Simulation summary

MACE-MPA-0 (machine-learned potential) predicts that ScGaBi2O6 [R3] has a speed of sound (shear waves, polycrystal) of 2.297 km s⁻¹ and a θ_D^el of 321.1 K.